Pd5SnTeSe (Cmmm) | rev-vdW-DF2 | electronic density of states near the Fermi level (within about 0.4 eV): 0.440 states/eV per atom | ΔE_mix vs. I4/mmm Pd5SnTe2 and I4/mmm Pd5SnSe2: 0.377 meV per atom
monoclinic RhAsP (P2_1), (100) slab, d_slab = 16.2 Å | HSE06 (remark: doubtful) | calculated Eg (direct): 0.528 eV
orthorhombic NbMo4 (Fmmm), (010) slab, d_slab = 9.0 Å | r2SCAN+SOC (remark: doubtful: it includes the strain energy of another functional's geometry) | surface energy γ: 2.88 J/m2
Sr2NbO4 (I4/mmm), (100) surface, 8.0 Å film | HSEsol (remark: doubtful: it includes the strain energy of another functional's geometry) | surface energy γ: 0.98 J/m2
tetragonal Ti2MoAl (P4/mmm), (110) slab, d_slab = 11.4 Å | r²SCAN | surface energy γ: 2.26 J/m2
La6NiSn2 (Fm-3m), Cu substituting for Ni, 1 in 4 | PBEsol | electronic density of states near the Fermi level (within about 0.4 eV): 1.011 states/eV per atom
cubic Ti3Si (Pm-3n) | PBEsol+DMFT | calculated electronic band gap: 0.00 eV
GeBi4Te7 (P-3m1), Y substituting for Bi (site 2 of 2), 1 in 16 | vdW-DF3-opt2 (remark: doubtful: it includes the strain energy of another functional's geometry) | substitution energy E_sub: -2.91 eV
SrCaRhGa, (11-20)-oriented slab, approximately 11 Å thick, indexed in the unit cell of the ordered structure | PBEsol | lattice parameter a: 7.371 Å | length of lattice vector b: 7.951 Å | mean NN distance: 2.701 Å | separation of the outermost nuclei along the surface normal: 8.673 Å
tetragonal zirconium silicate (I4_1/amd), Rh(Si) center, 25% Rh substitution | HSE06 | calculated widest band gap in the vicinity of the Fermi level: 2.291 eV | calculated highest occupied to lowest unoccupied eigenvalue gap: 2.291 eV | net μ_spin per cell: 1 Bohr magnetons | highest spin moment of any atom: 0.526 Bohr magnetons; vs expt.: undoped ZrSiO4 (body-centred tetragonal, I41/amd): band gap = 6.5 eV (approximate)
monoclinic SrZn3Ga9 (C2/m), Si(Ga) center (site 1 of 5), 11.1% Si substitution | HSE06 | electronic density of states near the Fermi level (within about 0.4 eV): 0.310 states/eV per atom
tetragonal Fe3Pt2Ni5 (P4/mmm) | HSE06 (remark: doubtful: it includes the strain energy of another functional's geometry) | E_f: -0.16 eV/atom
trigonal Sr3SSe2 (P-3m1), (11-20) slab, d_slab = 4.3 Å | r²SCAN | E_vac − E_VBM: 4.78 eV
rhombohedral Li3CuCl4 (R3m), (11-20) slab, d_slab = 5.7 Å | HSE06 | E_vac − E_VBM: 6.39 eV
monoclinic AuAlS2 (P2/c), (110) slab, d_slab = 9.4 Å | HSE06 | conduction band minimum below the vacuum level: 4.65 eV
tetragonal HfTiTaPd (P4mm), (110) slab, d_slab = 4.6 Å | r2SCAN+SOC (remark: doubtful: it includes the strain energy of another functional's geometry) | surface energy γ: 2.00 J/m2